{"compound": "P42/nmc Nb4O5(100) on Fddd Sc2Te3(001)", "method": "r2SCAN+rVV10", "remark": "this method failed a lab check: work of separation", "work of separation (WoS) [J m⁻²]": 1.55}
{"compound": "P42/nmc HfO2(001)/Pmc21 AlInN2(100) [wurtzite (11-20)] heterojunction", "method": "r2SCAN+rVV10 with HSE06 band edges", "E_v(film) - E_v(substrate) [eV]": -1.69, "E_c(film) - E_c(substrate) [eV]": 2.10}
{"compound": "P-6m2 LiPd(0001)/P63/mcm Ti5Si3(0001) junction", "method": "r2SCAN+rVV10", "work of separation (WoS) [J m⁻²]": 4.06, "minimum atom–atom distance between film and substrate [Å]": 2.42, "contact potential across the interface [eV]": 2.38}
{"compound": "MoRu on amorphous HfO2", "method": "r2SCAN", "remark": "a learned potential made the glass; this method failed a lab check: effective work function on HfO₂", "metal gate effective work function [eV]": 4.065}
{"compound": "Cr(110)/KMgF3(110)", "method": "r2SCAN+rVV10", "remark": "this method failed a lab check: a work of adhesion's change between two substrates", "interfacial cleavage energy [J m⁻²]": 0.94, "metal–substrate work of adhesion W_a (not exceeding 2σ_metal) [J m⁻²]": 0.94, "wetting angle [deg]": 135}
{"compound": "CuS2 contact to Si(100)", "method": "r2SCAN with HSE06 band edges", "remark": "this method failed its lab check", "electron injection barrier [eV]": 0.16, "hole injection barrier [eV]": 0.96}
{"compound": "Fd-3m La2Zr2O7(110)/P-3m1 BaMg2P2(0001) heterojunction", "method": "r2SCAN+rVV10 with HSE06 band edges", "E_v(film) - E_v(substrate) [eV]": -3.06, "E_c(film) - E_c(substrate) [eV]": 0.73}
{"compound": "Pd(001) on C-ended W2C(110) (ζ-Fe2N structure)", "method": "r2SCAN+rVV10", "interfacial cleavage energy [J m⁻²]": 3.50, "metal–substrate work of adhesion W_a (not exceeding 2σ_metal) [J m⁻²]": 3.50, "wetting angle [deg]": 48, "interfacial separation [Å]": 1.73}